Simulation summary

GaN(10-10) (clean surface), surface Ga atom (bonded to 3 N, and to O of the adsorbate; level with the adsorbate-free surface's top heavy atom) beside intact adsorbed O3, coverage 1.01 × 10¹⁴ cm⁻² by r2SCAN+rVV10 (remark: at best metastable, as a reacted form is lower) -> shortest Ga-N bond distance 1.91 Å, max. Ga-N bond distance 1.98 Å, d(Ga–O_ads) 1.85 Å